With optB86b-vdW, we obtain for VWIr2 (Cmmm, #65) a calculated energy gap of 0.00 eV.
With HSE06, we obtain for Hf2Ti2Ru (R-3m) a min. optical phonon freq. at Γ (imag. as negative) of 121.8 cm-1.